Calculated properties

r²SCAN-D4//PBE0-D3(BJ) predicts that the gas-phase reaction Al(NEt2)3 + NH3 → Al(NH2)(NEt2)2 + HNEt2 (remark: not checked against measurements) has a reaction enthalpy at 298 K of -6.6 kJ/mol.
ωB97M-V//PBE0-D3(BJ) gives the gas-phase reaction SnH2 → Sn + H2 (remark: not checked against measurements; spin-orbit coupling is treated only roughly) a reaction enthalpy at 298 K of 60.1 kJ/mol, a ΔrG (298 K, 1 bar) of 39 kJ/mol, a ΔrG (500 K, 1 bar) of 25 kJ/mol and a ΔrG (700 K, 1 bar) of 9 kJ/mol.
PBE0-D3(BJ) gives the gas-phase reaction cyclo[C(CH2CH3)CH2CH2CH2CH] → cyclo[C(CH2)CH2CH2CH2CH] + CH3 a reaction enthalpy at 298 K of 302.1 kJ/mol and a molar reaction entropy at 298 K, 1 bar of 166 J/(mol K).
PW6B95-D3(BJ)//ωB97X-D3(BJ) gives the homogeneous gas reaction in which SnCl4 and Al(C2H5)3 swap ligands to yield Sn(C2H5)Cl3 and Al(C2H5)2Cl (remark: not checked against measurements) an enthalpy of reaction at 298 K of -118.5 kJ/mol.
rev-vdW-DF2//PBE0-D3(BJ) gives the gas-phase reaction CH3NHCH2CH2N(CH3)CH3 → CH3N(CH2)CH3 + CH3NHCH2 (remark: not checked against measurements) a reaction enthalpy at 298 K of 273.0 kJ/mol.
optB88-vdW//PBE0-D3(BJ) gives the gas-phase reaction Ir(Me-amd)(CO)2 → Ir(Me-amd)(CO) + CO (Me-amd: N,N'-dimethylacetamidinate) (remark: not checked against measurements) a reaction enthalpy at 298 K of 280.8 kJ/mol.
ωB97M-V//ωB97X-D3(BJ) gives the homogeneous gas reaction in which AlCl3 and Si2H6 swap ligands to yield AlHCl2 and SiH3SiH2Cl (remark: not checked against measurements) an enthalpy of reaction at 298 K of 58.5 kJ/mol, a ΔG of reaction at 100 °C and 1 bar of 50.1 kJ/mol, a ΔG of reaction at 200 °C and 1 bar of 47.9 kJ/mol, a ΔG of reaction at 300 °C and 1 bar of 45.8 kJ/mol and a ΔG of reaction at 400 °C and 1 bar of 43.7 kJ/mol.
PBE0-D3(BJ) gives the gas-phase reaction BH2OC(CF3)(CHC(CF3)(O)) → BOC(CF3)(CHC(CF3)(O)) + H2 (remark: not checked against measurements) a reaction enthalpy at 298 K of 201.7 kJ/mol and a molar reaction entropy at 298 K, 1 bar of 123 J/(mol K).
r²SCAN+rVV10//PBE0-D3(BJ) predicts that the gas-phase reaction AlH2(dmap) → AlH2 + dmap (dmap: 1-dimethylamino-2-propoxide) (remark: not checked against measurements) has a reaction enthalpy at 298 K of 536.0 kJ/mol.
r²SCAN-D4//PBE0-D3(BJ) gives the gas-phase reaction Sc(acac)3 + H2O → Sc(OH)(acac)2 + Hacac (acac: acetylacetonato) (remark: not checked against measurements) a reaction enthalpy at 298 K of 79.3 kJ/mol.
ωB97M-V//ωB97X-D3(BJ) gives the gas-phase protolysis SiH2Cl2 + HI → SiH2ClI + HCl an enthalpy of reaction at 298 K of 18.9 kJ/mol, a ΔG of reaction at 100 °C and 1 bar of 16.7 kJ/mol, a ΔG of reaction at 200 °C and 1 bar of 16.2 kJ/mol, a ΔG of reaction at 300 °C and 1 bar of 15.6 kJ/mol and a ΔG of reaction at 400 °C and 1 bar of 15.0 kJ/mol.
ωB97M(2)//PBE0-D3(BJ) predicts that the gas-phase reaction TeH(NiPr2) → TeH(NHiPr) + propene (remark: not checked against measurements) has a reaction enthalpy at 298 K of 68.4 kJ/mol.
rev-vdW-DF2//PBE0-D3(BJ) gives the gas-phase reaction Mo((CH3)3CN)2(N(CH3)2)2 → Mo((CH3)3CN)2(N(CH3)2) + N(CH3)2 (remark: not checked against measurements) a reaction enthalpy at 298 K of 317.8 kJ/mol.
PW6B95-D3(BJ)//ωB97X-D3(BJ) predicts that the gas-phase abstraction pathway from Al(CH3)3 + Cl to Al(CH2)(CH3)2 + HCl has an enthalpy of reaction at 298 K of -19.7 kJ/mol.
PW6B95-D3(BJ)//ωB97X-D3(BJ) gives the gas-phase reaction Ru(cyclo[CHCHCHCHN])(EtCp) + Si(NH2)4 → Ru(EtCp)(NH2) + Si(NH2)3(cyclo[NCHCHCHCH]) (second reactant: a molecular model of an amino group; surface modeled: silicon nitride) (remark: not checked against measurements) an enthalpy of reaction at 298 K of 195.0 kJ/mol.
CCSD(T)//PBE0-D3(BJ) predicts that the gas-phase reaction Si(NMe2)(OMe)3 → SiH(OMe)3 + MeN=CH2 (remark: not checked against measurements) has a reaction enthalpy at 298 K of 164.5 kJ/mol.
ωB97M(2)//PBE0-D3(BJ) predicts that the gas-phase reaction SiEt4 + H2S → SiEt3(SH) + C2H6 (remark: not checked against measurements) has a reaction enthalpy at 298 K of -71.5 kJ/mol.
CCSD(T)//ωB97X-D3(BJ) predicts that Ir(acac)(CO) + H2 → IrH2(acac)(CO) (oxidative addition, gas phase) (acac: acetylacetonate) (remark: the same calculation in ωB97M-V missed its lab check on transition metals' reaction enthalpies) has an enthalpy of reaction at 298 K of -203.8 kJ/mol.
PBE0-D3(BJ)//ωB97X-D3(BJ) gives the homogeneous gas reaction in which YCl3 and AlH3 swap ligands to yield YHCl2 and AlH2Cl (remark: not checked against measurements) an enthalpy of reaction at 298 K of 69.3 kJ/mol.
r²SCAN-D4//PBE0-D3(BJ) predicts that the gas-phase reaction TeBr2 + H2O → TeBr(OH) + HBr (remark: not checked against measurements) has a reaction enthalpy at 298 K of 66.7 kJ/mol.
r²SCAN-D4//PBE0-D3(BJ) predicts that the gas-phase reaction Nb(OMe)5 → NbH(OMe)4 + HCHO (remark: not checked against measurements) has a reaction enthalpy at 298 K of 217.8 kJ/mol.
ωB97M-V//ωB97X-D3(BJ) predicts that the gas-phase protolysis Cu(iPr-amd) + CH3OH → Cu(CH3O) + HiPr-amd (HiPr-amd: N,N'-diisopropylacetamidine, iPr-amd: N,N'-diisopropylacetamidinate) (remark: this method missed its lab check on transition metals' reaction enthalpies) has an enthalpy of reaction at 298 K of 59.5 kJ/mol, a ΔG of reaction at 100 °C and 1 bar of 54.0 kJ/mol, a ΔG of reaction at 200 °C and 1 bar of 52.3 kJ/mol, a ΔG of reaction at 300 °C and 1 bar of 50.6 kJ/mol and a ΔG of reaction at 400 °C and 1 bar of 48.8 kJ/mol.
PW6B95-D3(BJ)//ωB97X-D3(BJ) predicts that the gas-phase silylation reaction CuCl + SiH4 → Cu(SiH3) + HCl (remark: not checked against measurements) has an enthalpy of reaction at 298 K of 57.4 kJ/mol.
PBE0-D3(BJ)//ωB97X-D3(BJ) gives the protonolysis reaction HfI4(g) + N2H4(g) → Hf(NH2NH)I3(g) + HI(g) (remark: the same calculation in ωB97M-V missed its lab check on transition metals' reaction enthalpies) an enthalpy of reaction at 298 K of 4.3 kJ/mol.
ωB97M-V//PBE0-D3(BJ) gives the gas-phase reaction CH3NHCH2CH2N(CH3)CH3 → CH3NHCHCH2 + HN(CH3)2 (remark: not checked against measurements) a reaction enthalpy at 298 K of 45.5 kJ/mol.
PBE0-D3(BJ)//ωB97X-D3(BJ) gives the gas-phase reaction HfCl4 + Si(NH2)(OSiH3)3 → Hf(NH2)Cl3 + SiCl(OSiH3)3 (second reactant: a molecular model of an amino group on oxide; surface modeled: silicon oxynitride) (remark: not checked against measurements; the pair has a much lower bound form, so the molecule may stay on the site instead) an enthalpy of reaction at 298 K of 46.1 kJ/mol.
PBE0-D3(BJ) gives the gas-phase reaction ZrCp2Me2 + H2O → ZrCpMe2(OH) + CpH (remark: not checked against measurements) a reaction enthalpy at 298 K of 41.1 kJ/mol and a ΔS of reaction at T = 298 K and p = 1 bar of 55 J/(mol K).
r²SCAN+rVV10//PBE0-D3(BJ) gives the gas-phase reaction SiI3OC(CH3)(CHC(CH3)(O)) → CH3C(O)CHCCH2 + SiI3OH (remark: not checked against measurements) a reaction enthalpy at 298 K of 147.7 kJ/mol.
PBE0-D3(BJ) predicts that the gas-phase reaction Si2H6 + H2O → SiH3(OH) + SiH4 (remark: not checked against measurements) has a reaction enthalpy at 298 K of -65.4 kJ/mol and a ΔS of reaction at T = 298 K and p = 1 bar of 0 J/(mol K).
PBE0-D3(BJ) gives the gas-phase reaction Ti(NHMe)(OMe)3 → TiH(OMe)3 + HN=CH2 (remark: not checked against measurements) a reaction enthalpy at 298 K of 205.7 kJ/mol and a ΔS of reaction at T = 298 K and p = 1 bar of 146 J/(mol K).
ωB97M-V//PBE0-D3(BJ) predicts that the gas-phase reaction AlH2(CH2CHCH2) → AlH2 + CH2CHCH2 (remark: not checked against measurements) has a reaction enthalpy at 298 K of 301.3 kJ/mol.
ωB97M-V//ωB97X-D3(BJ) gives the gas-phase oxidative addition of H2 to [Ir(acac)(cod)] to give [IrH2(acac)(cod)] (acac: acetylacetonate, cod: 1,5-cyclooctadiene) (remark: this method missed its lab check on transition metals' reaction enthalpies) an enthalpy of reaction at 298 K of -5.6 kJ/mol, a ΔG of reaction at 100 °C and 1 bar of 37.4 kJ/mol, a ΔG of reaction at 200 °C and 1 bar of 49.5 kJ/mol, a ΔG of reaction at 300 °C and 1 bar of 61.9 kJ/mol and a ΔG of reaction at 400 °C and 1 bar of 74.3 kJ/mol.